DFT results

Cd4Hg4SSeTe6 (Pmm2, No. 25) was studied in PBE, where its mixing enthalpy with respect to Pmm2 Cd$_8$SSeTe$_6$ and Pmm2 Hg$_8$SSeTe$_6$ equals 3.566 meV atom⁻¹.